| Crystal | Case | Functional | Remark | Binding energy (positive if bound) relative to 2 separate atoms of interstitial F 6.0 Å into the orthorhombic Hf0.5Zr0.5O2 (Fermi level at the VBM of orthorhombic Hf0.5Zr0.5O2) [eV] |
|---|---|---|---|---|
| near-interface O vacancy complexed with 2 F atoms at o-Hf0.5Zr0.5O2(100)/a-Al2O3 | 0.0 Å deep in a-Al2O3, measured from interface 1 | DFT-HSE06 | one site in one model; a lower structure may be missing; includes a wider rearrangement of the stack; not checked against measurements | 7.34 |